Q: What does DFT-HSE06 give for orthorhombic Fr₄RbBr₅ (Immm)?
A: The theoretical minimum direct energy gap is 4.986 eV.

Q: What does r2SCAN+rVV10 give for monoclinic MgPb₃S₃Se (Cm)?
A: The theoretical minimum direct energy gap is 1.491 eV.

Q: What does r2SCAN+SOC give for a (100)-oriented orthorhombic BeHgZnS₃ surface (Imm2) (7.4 Å thick film)?
A: The theoretical minimum direct energy gap is 1.697 eV.

Task: estimate the DFT-r2SCAN result for orthorhombic TcP₃ (Pnma).
Answer: theoretical minimum direct energy gap 0.517 eV